formula  functional  remark  length of the breaking C-H bond in the transition state [angstrom]  H···O distance in the TS geometry (bond making) [angstrom]  absolute value of the transition-state imaginary frequency, frozen slab [cm^-1]  q_ads(TS), net Bader charge [e]  E_ZPE(TS) − E_ZPE(IS) [eV]
the reaction CH2CH* + O* → C2H2* + OH* on Rh(100)  rev-vdW-DF2  a lower path, on which other bonds change too, may exist  1.36  1.31  1476  -0.94  -0.08